DFT results

compound  space group  theory  remark  top optical phonon [cm-1]
Ta2RuNiSn2  I-42d  MACE-MPA-0 (machine-learned potential)  without LO-TO splitting  231
LaRuNAs  P4/nmm  PBEsol  without LO-TO splitting  641